First-principles data

According to DD-PBE0 on HSE06 geometries, a defect pair of In substituting for Hf and C substituting for O in monoclinic HfO₂ (charge 0, spin 1/2, on the O site with 3 Hf at a mean 2.08 Å, about C1 symmetry, nucleus: O with 3 Hf at 2.05 to 2.10 Å, 2.82 Å from the atom with the most spin) has a ¹⁷O isotropic hyperfine coupling constant of -8.54 MHz, a ¹⁷O dipolar hyperfine coupling T (A∥ = a_iso + 2T) of -3.55 MHz, an electric quadrupole interaction constant eQV_zz/h of O-17 of -0.83 MHz and a net unpaired spin inside the atomic Voronoi polyhedron of 0.022 electrons.

According to PBEsol on HSE06 geometries, a defect pair of Zn substituting for Al and Mg substituting for Al in alpha-Al₂O₃ (charge 0, spin 1, about C1 symmetry, nucleus: O with 3 Al at 1.86 to 1.95 Å and 1 Zn at 2.07 Å, 2.55 Å from the atom with the most spin) has a ¹⁷O isotropic hyperfine coupling constant of -9.19 MHz, a ¹⁷O dipolar hyperfine coupling T (A∥ = a_iso + 2T) of -11.4 MHz and a net unpaired spin inside the atomic Voronoi polyhedron of 0.169 electrons.

According to DD-PBE0 on HSE06 geometries, a defect pair of Ta substituting for Zr and Al substituting for Zr in monoclinic ZrO₂ (space group P2₁/c, monoclinic) (charge -1, spin 1/2, about C1 symmetry, nucleus: O with 1 Ta at 2.02 Å and 2 Zr at 2.12 to 2.14 Å, 2.02 Å from the atom with the most spin) has a ¹⁷O isotropic hyperfine coupling constant of 2.98 MHz, a ¹⁷O dipolar hyperfine coupling T (A∥ = a_iso + 2T) of -2.61 MHz, an electric quadrupole interaction constant eQV_zz/h of O-17 of -1.45 MHz and a net unpaired spin inside the atomic Voronoi polyhedron of 0.024 electrons.

At the hybrid DFT (HSE06) level, Y on Zr's site next to interstitial H in HfZrO4 (space group Pc) (polar orthorhombic phase, Hf and Zr in alternate (001) planes, charge +1, spin 1/2, about C1 symmetry, nucleus: O with 2 Hf at 2.08 to 2.13 Å, 1 Zr at 2.21 Å and 1 Y at 3.02 Å, 2.72 Å from the atom with the most spin) (remark: a lower, rearranged state exists) shows a ¹⁷O isotropic hyperfine coupling constant of -7.57 MHz, a ¹⁷O dipolar hyperfine coupling T (A∥ = a_iso + 2T) of -7.89 MHz, an electric quadrupole interaction constant eQV_zz/h of O-17 of 0.81 MHz, an EFG asymmetry parameter η of 0.62, a net unpaired spin inside the atomic Voronoi polyhedron of 0.044 electrons and an atomic s spin population ρ_s (PAW sphere) of 0.001 electrons.

According to r2SCAN on HSE06 geometries, a defect pair of a Mg vacancy and N substituting for O in rock-salt MgO (charge -1, spin 1, about C2v symmetry, nucleus: O with 6 Mg at 2.08 to 2.14 Å, 2.93 Å from the atom with the most spin, mean of 2 alike) (remark: in a test radical the isotropic part was over 25% off the all-electron value) has a ¹⁷O isotropic hyperfine coupling constant of -5.17 MHz and a ¹⁷O dipolar hyperfine coupling T (A∥ = a_iso + 2T) of -4.67 MHz.